r2SCAN+rVV10 run on K4Ag18Te11 (space group Fm-3m) finished: volume = 24.7 Å³/atom
r2SCANh run on α-Mg3Sb2 finished: calculated least direct gap = 2.16 eV, calculated band gap with spin-orbit coupling = 0.83 eV, density = 4.03 g/cm³, energy above competing phases = 21 meV/atom; vs measured: band gap = 0.82 eV (α, 298 K), density = 4.09 g/cm³
r2SCAN+U run on Mn6GeO8 (space group I-4) finished: density = 4.77 g/cm³
DFT-r2SCAN run on La3Nb2Ge2 (space group Pmmm) finished: density = 5.92 g/cm³, energy above competing phases = 327 meV/atom, cohesive energy = 4.96 eV/atom, states at Fermi level = 0.73 per eV per atom
r2SCAN+U run on Y2Co2O7 (space group Fd-3m) finished: bulk modulus = 200 GPa
r2SCAN+rVV10 run on NbVO4F2 (space group P2_1) finished: volume = 13.0 Å³/atom
DFT-r2SCAN run on MnGe2 (space group Pmmm) finished: volume = 16.5 Å³/atom
DFT-r2SCAN run on Co2NiCu5 (space group R-3m) finished: volume = 11.2 Å³/atom
DFT-r2SCAN run on LaZnO2 (space group P4mm) finished: net magnetic moment = 0.00 μB/atom
DFT-r2SCAN run on YMgO (space group Cmce) finished: volume = 21.0 Å³/atom
r2SCAN+U run on VMoO3 (space group R-3) finished: formation energy = -2.22 eV/atom
r2SCAN+rVV10 run on Mn2HgSn (space group P4/mmm) finished: net magnetic moment = 0.00 μB/atom